Calculated properties

| crystal | system | theory | remark | result |
|---|---|---|---|---|
| amorphous gallium zinc oxide (1:1 Ga:Zn) with one O replaced by Cl | on a threefold-coordinated O site with Ga (1.84, 1.89 Å) and Zn (1.91 Å) neighbors in the pristine host | r2SCAN | a learned potential made the glass; not checked against measurements; one site in one model; one of its charges may have a lower form; in a larger cell the conduction band may take its electrons; includes a lasting rearrangement of the glass | (+1/-1) transition level below the conduction band -0.19 eV |
| N on O's site in amorphous In-Zn oxide (In:Zn = 5:1) | at an O site originally bonded to In at 2.04 Å, In at 2.07 Å, In at 2.11 Å | HSE06 (relaxed in HSE06) | a learned potential made the glass; not checked against measurements, and a related check on crystals missed; one site in one model; includes a lasting rearrangement of the glass | (0/-1) acceptor level below the conduction band -0.05 eV; (+1/-1) transition level above the valence band 1.96 eV; (0/-1) acceptor level above the valence band 1.95 eV |
| interstitial O in amorphous InGaZnO4 of low density (5.53 g/cm³) | at a site where it rests at charge 0 as a peroxide ion, with O bonded to In at 2.29 Å, In at 2.29 Å, and O bonded to In at 2.12 Å, In at 2.22 Å, In at 2.31 Å | HISS | a learned potential made the glass; not checked against measurements, and a related check on crystals missed; a single hole may be bound too weakly; one site in one model; a lower form exists | (-1/-2) double acceptor level below the conduction band 1.86 eV; (-1/-2) double acceptor level above the valence band 1.43 eV |
| hydrogen interstitial (H_i) in amorphous In-Mg oxide with In:Mg = 5:1 | site mean | DD-PBE0 | a learned potential made the glass; not checked against measurements | depth of the (+1/-1) level below the conduction band edge with only the hydride included in charge state -1 -0.98 eV |
| amorphous indium gallium oxide (1:5 In:Ga) with one O replaced by N | at an O site with original Ga–O bond lengths of 1.84, 1.91 and 1.95 Å | HISS | a learned potential made the glass; not checked against measurements, and a related check on crystals missed; a single hole may be bound too weakly; one site in one model | (+1/0) donor level below the conduction band 1.67 eV; (0/-1) acceptor level below the conduction band 1.53 eV; (+1/0) donor level above the valence band 2.43 eV; (0/-1) acceptor level above the valence band 2.57 eV |
| hydrogen interstitial (H_i) in amorphous In-Si oxide with In:Si = 5:1 | sample #6, 155 atoms | HISS | a learned potential made the glass; not checked against measurements | (+1/-1) transition level below the conduction band minimum (most stable site for each charge state, hydride only for charge -1) -0.76 eV; depth of the thermodynamic transition level ε(+1/-1) below the CBM, using the most stable site for each charge -0.26 eV |
| Cl on O's site in amorphous In-Zn oxide (In:Zn = 2:1) | at an O site originally bonded to Zn at 1.87 Å, In at 2.04 Å, Zn at 2.05 Å | HSE06 | a learned potential made the glass; not checked against measurements; one site in one model; one of its charges may have a lower form; includes a lasting rearrangement of the glass | (+1/-1) transition level below the conduction band -0.97 eV |
| interstitial O in amorphous Ga-Zn oxide (Ga:Zn = 5:1) | at a site where it rests at charge 0 as a peroxide ion, with O bonded to Ga at 1.89 Å, and O bonded to Ga at 1.93 Å, Ga at 1.96 Å | r2SCAN | a learned potential made the glass; not checked against measurements, and a related check on crystals missed; the RPA puts such levels lower in energy; one site in one model | (0/-2) transition level below the conduction band 1.28 eV |
| amorphous indium gallium oxide (1:1 In:Ga) with one O replaced by F | on O site, pre-defect bond distances to Ga/In/In = 1.83/2.09/2.10 Å | HSE06 (relaxed in HSE06) | a learned potential made the glass; not checked against measurements; one site in one model; one of its charges may have a lower form; the ion has left its site, so it's more like an interstitial near a neutral vacancy; includes a lasting rearrangement of the glass | (+1/-1) transition level below the conduction band -0.82 eV |